Simulation summary

| crystal | symmetry | system | functional | remark | result |
|---|---|---|---|---|---|
| gaseous NbBr5 | - | name: niobium pentabromide | binary-encounter-Bethe (BEB) theory on G0W0 levels//ωB97X-D3(BJ) | not checked against measurements | total EI cross section (100 eV) 24.3 Å²; total EI cross section (200 eV) 18.2 Å²; total EI cross section (500 eV) 10.2 Å²; total EI cross section (1000 eV) 6.06 Å² |
| amorphous In-Ga-Zn oxide (In:Ga:Zn = 1:4:1) | - | Zn atom (bonded to 5 O; 3.54 Å from the defect) at interstitial H (charge +1; as a hydroxyl; nearest metals Ga at 2.3 Å, Zn at 2.3 Å, Ga at 2.4 Å, Ga at 2.5 Å and In at 2.8 Å) | r2SCAN meta-GGA | such values missed their lab check; a learned potential made the glass | ⁶⁷Zn C_Q -22.9 MHz; electric field gradient asymmetry parameter 0.34 |
| amorphous In-Ga-Zn oxide (In:Ga:Zn = 1:3:2) | - | O atom (bonded to 2 Ga and 1 Zn; 2.81 Å from the defect) at interstitial H (charge -1; as H on metal; nearest metals Ga at 1.6 Å, Zn at 2.3 Å, Zn at 2.4 Å, Ga at 2.7 Å and Zn at 3.1 Å) | r2SCAN meta-GGA | such values missed their lab check; a learned potential made the glass; usually not the lowest form at this charge; the sign means little, as η is near 1 | electric quadrupole coupling constant C_Q of the O-17 nucleus -3.16 MHz; electric field gradient asymmetry parameter 0.97 |
| the fifth transition state in the aqueous oxidation of the Ge-Si bond of GeH(OH)2-SiH3 (a cluster model of SiGe) by H2O2 with F⁻ | - | 3 further explicit waters, etchant at 1 mol/L, its parts already together, multistep oxidation; at this point: Ge-O forms, O-O breaks and 2 H transfers | ωB97M-V/SMD//B3LYP-D4 | - | Ge-Si Wiberg bond order (bond to the leaving group) 0.32; intrinsic atomic orbital (IAO) charge on the Ge center 0.66 e; leaving-silicon IAO charge 0.87 e; forming-bond Ge–O Wiberg index 0.16 |
| the reaction SiCl2F* → SiClF* + Cl* on Mo/Si-terminated tetragonal MoSi2(110) | - | - | optB88-vdW//rev-vdW-DF2 | not checked against measurements | energy change of the surface reaction, each species adsorbed on its own -0.11 eV |
| pristine GaP(110) surface | - | etch step (*P)2(*PF)GaF → the surface without it + GaF(g) (GaF leaving; once the site has reacted with 1 F2), 1.25 nm^2 surface supercell | r²SCAN+rVV10 | not checked against measurements; it's only for a move to another site | energy change of the surface reaction up to the adsorbed products, without desorption 1.95 eV |
| diamond (C) | - | C-Mg pair (C(i)–Mg(C)), charge -1, spin 1/2, about Cs symmetry, nucleus: C with 4 C at 1.34 to 1.51 Å, part of the defect, 1.34 Å from the atom with the most spin | DD-PBE0 on HSE06 geometries | - | ¹³C Fermi contact term a -24.3 MHz; axial component b of the carbon-13 hyperfine tensor (A∥ = a + 2b) -2.07 MHz; N↑ − N↓ in the atom's Voronoi cell 0.003 electrons |
| zinc-blende BP | F-43m | interstitial Al, charge +2, 1 unpaired electron, no free-carrier scattering, 1e20 defects/cm³ | HSE06 (partly with r²SCAN force constants) + T-matrix and Boltzmann transport | the same calculation in r2SCAN missed its lab check on dopants that give free carriers; leaves out scattering by the defect's spin or reorientation; from a small supercell, whose images affect the defect strongly; the force constants are rough | average phonon-defect relaxation rate 1/τ at 1.5 THz, force-constant change only 0.026 ns⁻¹; average phonon-defect relaxation rate 1/τ at 2 THz, force-constant change only 0.087 ns⁻¹; average phonon-defect relaxation rate 1/τ at 3 THz, force-constant change only 0.51 ns⁻¹; average phonon-defect relaxation rate 1/τ at 4 THz, force-constant change only 2.0 ns⁻¹; average phonon-defect relaxation rate 1/τ at 6 THz, force-constant change only 18 ns⁻¹; average phonon-defect relaxation rate 1/τ at 8 THz, force-constant change only 76 ns⁻¹ |
| ZrC | Fm-3m | interstitial Si | r2SCAN meta-GGA | - | net Bader charge of silicon 2.38 e; μ(Si) 0 μ_B; relaxation volume 16.7 Å^3; shortest silicon-carbon distance 1.91 Å; shortest silicon-zirconium distance 2.40 Å |
| monoclinic HfO2 | P21/c, No. 14 | Cu-Sr pair (Cu(i)–Sr(Hf)), charge +2, spin 1/2, about C1 symmetry, nucleus: Cu with 4 O at 1.81 to 1.83 Å and 2 Hf at 2.58 to 2.59 Å, part of the defect, 3.7 Å from the atom with the most spin | DD-PBE0 on HSE06 geometries | transition-metal guests' couplings missed their lab check | ⁶³Cu isotropic hyperfine constant -0.51 MHz; ⁶³Cu anisotropic hyperfine constant b (A∥ = a + 2b) -0.28 MHz |
| Pt2Si | I4/mmm | free-standing 0.41 nm thick (112) film, 2 atomic layers, 300 K, current along [11-1] | PBEsol on rescaled r²SCAN geometries | not checked against measurements | G_ball/W 5.93 G₀/nm; area-normalized ballistic conductance 1.13 ×10¹⁵ S/m²; (G_bal/A)/(G_bal/A)_bulk 1.39; fraction of bulk conductivity at the same constant scattering time 0.989 |
| W | Pm-3n, No. 223 | vacancy-mediated migration of Cr, substituting for W, as a complex with a vacant W site | r2SCAN meta-GGA | this method missed its lab check on differences between solutes | Ea for diffusion, equilibrium cv 6.62 eV; activation energy of diffusion at a fixed vacancy concentration 2.85 eV |